DD-PBE0 run on ordered PbSe0.625Te0.375 [C2/m] finished: calculated largest energy gap near the Fermi level = 0.720 eV, calculated gap between the highest occupied and lowest unoccupied levels = 0.720 eV